Computed values

With r2SCAN, we obtain for Sc8CoAg2 [C2/m, #12] a K of 69.6 GPa.